- gamma-Si3N4: GFN1-xTB (tight binding) relative energy E_rel (reference: I-43d structure) -37.39 meV per atom